{"formula": "hexagonal ordered BaAgSb0.5As0.5", "sg": "P-6m2", "xc": "r²SCAN+rVV10", "bulk modulus B [GPa]": 49}
{"formula": "triclinic C14H13N3O2S", "sg": "P-1", "xc": "r²SCAN+rVV10", "mh* (∥ b) [m_0]": 4.0}
{"formula": "orthorhombic PuLa2N4", "sg": "Pbam", "xc": "r²SCAN shifted to the HSE06 gap", "refractive index na at 589 nm": 3.23, "refractive index nb at 589 nm": 3.25, "nc(589 nm)": 1.08}
{"formula": "tetragonal Ga4In3", "sg": "I4/mmm", "xc": "r2SCAN meta-GGA", "unscreened Drude plasma energy [eV]": 9.93, "minimum unscreened plasma energy over polarizations [eV]": 8.47, "position of the lowest plasmon resonance [eV]": 12.23, "LSPR quality factor −ε′/ε″ (λ = 633 nm)": 2.9, "solar absorptance of an opaque sample [%]": 8, "daylight transmission at 10 nm thickness [%]": 11}
{"formula": "Sn2GeF6", "sg": "P-1", "xc": "HSE06 hybrid DFT", "calculated minimum direct band gap [eV]": 4.38, "calculated SOC-corrected band gap [eV]": 4.32, "calculated lowest direct energy gap with spin–orbit effects [eV]": 4.36}
{"formula": "Pb2CoPoO6", "sg": "P-1", "xc": "HSE06 hybrid DFT", "magnitude of the largest Co magnetic moment within atomic spheres [μ_B]": 2.58}
{"formula": "Fe4Ru8GaSi3", "sg": "R-3m", "xc": "r2SCAN meta-GGA", "heat of formation [eV per atom]": -0.40}
{"formula": "rhombohedral FeTi2P3O12", "sg": "R-3c", "xc": "r²SCAN+U", "EFG tensor eigenvalue Vzz for P [×10²¹ V/m²]": 1.05, "asymmetry parameter η of the P EFG tensor": 0.56}
{"formula": "MgV2O4", "sg": "P-1", "xc": "r2SCAN meta-GGA", "Néel point [K]": 150, "TMF [K]": 433, "asymptotic Curie temperature [K]": -237, "total magnon bandwidth W_mag [meV]": 148, "spin-wave velocity along the fastest direction [km/s]": 42, "measured": "MgV2O4 (Fd-3m): Néel temperature = 45 K; MgV2O4 (spinel, Fd-3m): Curie-Weiss temperature = -600 K"}
{"formula": "cubic OsGdRa2O6", "sg": "Fm-3m", "xc": "r2SCAN meta-GGA", "EFG tensor eigenvalue Vzz for Ra [×10²¹ V/m²]": 0.47, "asymmetry parameter η of the Ra EFG tensor": 0.00, "EFG tensor eigenvalue Vzz for Gd [×10²¹ V/m²]": -0.153, "asymmetry parameter η of the Gd EFG tensor": 0.00, "unsigned quadrupole coupling constant (QCC) of Gd [MHz]": 4.71, "highest Gd NQR frequency [MHz]": 2.36}
{"formula": "monoclinic Cu3KSe2", "sg": "C2/m", "xc": "HSE06 hybrid DFT", "calculated minimum direct band gap [eV]": 1.06, "calculated SOC-corrected band gap [eV]": 1.03}
{"formula": "rhombohedral SnMnK2F6", "sg": "R-3", "xc": "r²SCAN+U", "effective mass of electrons [m_0]": 1.30}
{"formula": "rhombohedral U3Tl2NaSe8", "sg": "R3m", "xc": "r²SCAN+rVV10", "average Bader volume per Na atom [Å3]": 11.8, "average Bader volume per Tl atom [Å3]": 34.9, "average Bader volume per U atom [Å3]": 20.8, "average Bader volume per Se atom [Å3]": 38.7}
{"formula": "CaZn2Sb2", "sg": "P-3m1", "xc": "r²SCAN+rVV10", "elastic constant C11 [GPa]": 106, "elastic constant C12 [GPa]": 34.5, "elastic constant C13 [GPa]": 27.3, "elastic constant C33 [GPa]": 86.8, "elastic constant C44 [GPa]": 7.0, "elastic constant C14 [GPa]": 0.3}
{"formula": "GeF3", "sg": "P42/mcm", "xc": "r²SCAN + spin-orbit coupling", "r²SCAN energy gap with spin-orbit interaction [eV]": 4.46}
{"formula": "rhombohedral CoFeTi2Sb2", "sg": "R3m", "xc": "r2SCAN meta-GGA", "V/N [Å3/atom]": 17.3}
{"formula": "orthorhombic Fe2Tl3S4", "sg": "Pnma", "xc": "r2SCAN meta-GGA", "electron DOS effective mass [m_0]": 4.3, "CB effective density of states at 300 K [cm^-3]": 2.2e+20, "energy distance to the next-lowest conduction band with the same spin orientation [eV]": 0.00, "hole effective mass [m_0]": 3.7, "effective hole mass for density of states calculations [m_0]": 3.2, "hole effective density of states (Nv) at 300 K [cm^-3]": 1.4e+20}
{"formula": "orthorhombic WTaB2", "sg": "Amm2", "xc": "r2SCAN meta-GGA", "plasma energy [eV]": 6.36, "√⟨v_F²⟩ [×10⁵ m/s]": 7.13, "product of electrical resistivity ρ and carrier mean free path λ [×10⁻¹⁶ Ω m²]": 9.30, "ωp,min [eV]": 5.58, "maximum Drude plasma frequency [eV]": 6.85, "product of bulk resistivity and mean free path (ρ0λ) along the optimal axis [×10⁻¹⁶ Ω m²]": 8.21}
{"formula": "monoclinic GaNiLa2O6", "sg": "P2_1/c", "xc": "r²SCAN+U", "unsigned quadrupole coupling constant (QCC) of Ni [MHz]": 15.2, "highest Ni NQR frequency [MHz]": 7.62, "EFG tensor eigenvalue Vzz for Ga [×10²¹ V/m²]": -5.92, "asymmetry parameter η of the Ga EFG tensor": 0.13, "unsigned quadrupole coupling constant (QCC) of Ga [MHz]": 24.5, "highest Ga NQR frequency [MHz]": 12.3}
{"formula": "monoclinic PtCe2P2O", "sg": "C2/m", "xc": "r2SCAN meta-GGA", "D(EF) [per eV per atom]": 0.96}
{"formula": "orthorhombic Pd3La2", "sg": "Cmce", "xc": "r2SCAN meta-GGA", "absorption cross section per particle volume (C_abs/V) for a small sphere immersed in water, 400 to 700 nm [μm²/μm³]": 14, "absorption cross section per particle volume (C_abs/V) for a small sphere immersed in water, 700 to 1350 nm [μm²/μm³]": 6.1}
{"formula": "tetragonal Zn2Na2O3", "sg": "P4_32_12", "xc": "HSE06 hybrid DFT", "calculated band gap [eV]": 2.94}
{"formula": "hexagonal Mn3Zr2Si", "sg": "P6_3/mmc", "xc": "r2SCAN meta-GGA", "net spin moment [μB per atom]": 0.00}
{"formula": "monoclinic CeK2CsBr8", "sg": "P2/m", "xc": "r²SCAN+rVV10", "D(EF) [per eV per atom]": 0.14}